monoclinic copper zinc silicon sulfide (Cu₂ZnSiS₄) (space group Pc) | DFT-PBEsol | energy of formation -0.6 eV per atom
orthorhombic MgPb₃SeTe₃ (space group Amm2) | DFT-PBEsol | energy of formation -0.5 eV per atom
trigonal NbTiSi₃C₅ (space group P3m1) | DFT-PBEsol | energy of formation 0.0 eV per atom
W2Cu (space group Fmmm) | DFT-r2SCAN | energy of formation 0.3 eV per atom
tetragonal SnHgAs₂ (space group I4̄2d) | PET-OMat-S (machine-learned potential) | energy of formation 0.0 eV per atom
monoclinic Ga₃AlSe₄ (space group C2) | DFT (LDA) | energy of formation -0.5 eV per atom
trigonal In₂Mg₂S₃Te₂ (space group P3̄m1) | MACE-MPA-0+D3(BJ) (machine-learned potential) | energy of formation -0.8 eV per atom
orthorhombic indium monosulfide | AM05 (remark: doubtful: it includes the strain energy of another functional's geometry) | energy of formation -0.5 eV per atom [measured: formation enthalpy = -138.1 kJ/mol, or -0.7157 eV/atom (298.15 K)]
rhombohedral Sc₂GaInN₄ (space group R3m) | PET-MAD-S 1.6 (machine-learned potential) | energy of formation -1.1 eV per atom
orthorhombic BiIn₂Al₂AsSb₂ (space group Fmm2) | MACE-MPA-0 (machine-learned potential) | energy of formation -0.1 eV per atom
cubic PdRhAs (space group F4̄3m) | PET-OMat-S (machine-learned potential) | energy of formation -0.4 eV per atom
CuSc2AsS2 (space group I-4m2) | DFT-PBEsol | energy of formation -1.0 eV per atom
tetragonal titanium digermanide (TiGe₂) (space group I4/mmm) | DFT-r2SCAN | energy of formation -0.2 eV per atom
tetragonal AlZr₆Mg (space group P4/mmm) | DFT-r2SCAN | energy of formation -0.2 eV per atom
hexagonal SnV₄C₂Se (space group P6̄m2) | DFT-PBEsol | energy of formation -0.6 eV per atom
trigonal CaSrNCl (space group P3̄m1) | DFT-r2SCAN | energy of formation -1.7 eV per atom
trigonal Sn₂WS₅Te (space group P3m1) | r2SCAN+D3(BJ) | energy of formation -0.3 eV per atom
monoclinic In₄P₃N (space group Cm) | DFT (LDA) (remark: doubtful: it includes the strain energy of another functional's geometry) | energy of formation -0.1 eV per atom
tetragonal AsOBr (space group P4/nmm) | rev-vdW-DF2 | energy of formation -0.9 eV per atom
trigonal SnAuAs (space group P3m1) | DFT-PBEsol | energy of formation -0.1 eV per atom
orthorhombic Al₂In₃NP₄ (space group Imm2) | rMS-RPBEl (remark: doubtful: it includes the strain energy of another functional's geometry) | energy of formation -0.3 eV per atom
trigonal Ga₅InAs₆ (space group P3m1) | MACE-MPA-0+D3(BJ) (machine-learned potential) | energy of formation -0.3 eV per atom
triclinic H₂InI₃Br₂ (space group P1) | DFT (LDA) (remark: doubtful: it includes the strain energy of another functional's geometry) | energy of formation -0.6 eV per atom
HfPdAgGa (space group F-43m) | DFT-HSE06 (remark: doubtful: it includes the strain energy of another functional's geometry) | energy of formation -0.5 eV per atom